C2/c Ta2O5(100) on R-3c AlF3(0001); r²SCAN+rVV10; work of separation per unit area 1.41 J/m2; shortest interatomic distance across the interface 1.76 Å; interface dipole barrier -1.94 eV
hexagonal CaP(10-10) grown on sulvanite-type Cu3VSe4(110); r²SCAN+rVV10; work of separation per unit area 1.52 J/m2; shortest interatomic distance across the interface 2.19 Å; interface dipole barrier -1.84 eV
hexagonal Hf5Si3(0001) grown on 1T-PdTe2(0001); r²SCAN+rVV10; work of separation per unit area 2.65 J/m2; shortest interatomic distance across the interface 2.74 Å; V_CPD -1.64 eV
cubic Sc4C3(110) grown on cubic BaSnO3(110); r²SCAN+rVV10; work of separation per unit area 3.12 J/m2; shortest interatomic distance across the interface 1.41 Å; interface dipole barrier -0.649 eV
P63mc CdS(0001)B on F-43m InP(111)A, fit 2; r²SCAN+rVV10; work of separation per unit area 1.65 J/m2; shortest interatomic distance across the interface 2.50 Å; interface dipole barrier -0.0640 eV
Tl(0001) on ZrO2(101) (tetragonal zirconia type); r²SCAN+rVV10 (remark: this method failed a lab check: a work of adhesion's change between two substrates); interface separation energy 0.470 J/m2; metal–substrate work of adhesion Wa (not exceeding 2σ_metal) 0.473 J/m2; Young–Dupré contact angle 89.5 °
TiO2(100) [P4_2/mnm] grown on rhombohedral LiTaO3(11-20); r²SCAN+rVV10; work of separation per unit area 2.58 J/m2; shortest interatomic distance across the interface 1.86 Å; interface dipole barrier 0.334 eV
monoclinic Li3TaO4(001) grown on cubic RbMnF3(100); r²SCAN+rVV10; work of separation per unit area 1.49 J/m2; shortest interatomic distance across the interface 2.05 Å; interface dipole barrier 0.620 eV
hexagonal La(0001) grown on 413 MAX phase AlTi4N3(0001); r²SCAN+rVV10; work of separation per unit area 2.80 J/m2; shortest interatomic distance across the interface 3.00 Å; V_CPD -1.54 eV
tetragonal LaOBr(001) grown on C-type Dy2O3(110); r²SCAN+rVV10; work of separation per unit area 0.321 J/m2; shortest interatomic distance across the interface 3.04 Å; interface dipole barrier -0.0108 eV
Au(001) on orthorhombic perovskite-structured SrSnO3(001); r²SCAN+rVV10 (remark: this method failed a lab check: a work of adhesion's change between two substrates); interface separation energy 1.13 J/m2; metal–substrate work of adhesion Wa (not exceeding 2σ_metal) 1.13 J/m2; Young–Dupré contact angle 101 °
Ni(111) on ZrO2(111) (baddeleyite structure); r²SCAN+rVV10 (remark: this method failed a lab check: a work of adhesion's change between two substrates); interface separation energy 1.39 J/m2; metal–substrate work of adhesion Wa (not exceeding 2σ_metal) 1.39 J/m2; Young–Dupré contact angle 116 °; vs measured: Ni on ZrO2: work of adhesion = 0.9 J/m² (liquid metal)
rhombohedral RbSmO2(10-14) grown on C-type Gd2O3(110); r²SCAN+rVV10; work of separation per unit area 1.29 J/m2; shortest interatomic distance across the interface 2.28 Å; interface dipole barrier -0.622 eV
cubic PbSe(100) grown on tetragonal SnO2(100), fit 2; r²SCAN+rVV10; work of separation per unit area 0.423 J/m2; shortest interatomic distance across the interface 2.65 Å; interface dipole barrier -1.13 eV
orthorhombic Ca2Ge(100) grown on rhombohedral Ba2PCl(10-14); r²SCAN+rVV10; work of separation per unit area 1.05 J/m2; shortest interatomic distance across the interface 2.73 Å; interface dipole barrier -0.226 eV
fcc Au(111) grown on tetragonal Ta5Si3(110); r²SCAN+rVV10; work of separation per unit area 3.56 J/m2; shortest interatomic distance across the interface 2.47 Å; V_CPD 1.05 eV
stack of two BiTeCl monolayers; r²SCAN+rVV10; separation energy per unit area 0.214 J/m2; interlayer shear stiffness 12.9 GPa/nm; vdW gap between facing atomic planes 3.00 Å
P63/mmc NiSb(10-10) on I4/mcm W5Si3(100); r²SCAN+rVV10; work of separation per unit area 1.78 J/m2; shortest interatomic distance across the interface 2.26 Å; V_CPD 0.280 eV
hexagonal V2AlC(0001) grown on tetragonal Zr3GeO8(101); r²SCAN+rVV10 (remark: this method failed a lab check: work of separation); work of separation per unit area 2.62 J/m2
bcc Na(100) grown on cubic TaC(100); r²SCAN+rVV10; work of separation per unit area 0.809 J/m2; shortest interatomic distance across the interface 2.46 Å; V_CPD -1.02 eV
TiO2(110) [P4_2/mnm] grown on orthorhombic BaZnOS(110); r²SCAN+rVV10; work of separation per unit area 1.68 J/m2; shortest interatomic distance across the interface 1.93 Å; interface dipole barrier 1.37 eV
cubic LaMg2(110) grown on tetragonal CdZnTe2(112) [zincblende (110)]; r²SCAN+rVV10 (remark: this method failed a lab check: work of separation); work of separation per unit area 1.55 J/m2
tetragonal YPO4(100) grown on trigonal La2O3(01-11); r²SCAN+rVV10; work of separation per unit area 1.22 J/m2; shortest interatomic distance across the interface 2.16 Å; interface dipole barrier 1.22 eV
cubic YB6(110) grown on hexagonal Ru(0001), fit 2; r²SCAN+rVV10; work of separation per unit area 3.92 J/m2; shortest interatomic distance across the interface 2.06 Å; V_CPD 0.452 eV